## RbCeIn2Br6 [R3]
r²SCAN+U results
volume: 41 Å³/atom

## Ba₂Ni₂As₂N [C2/m, No. 12]
DFT-r2SCAN results
volume: 21 Å³/atom